First-principles data

At the PBEsol level, the (100) surface of CaNi2Si2 in I4/mmm (7.9 Å film) shows a DOS within ~0.2 eV of E_F of 0.553 states/eV per atom.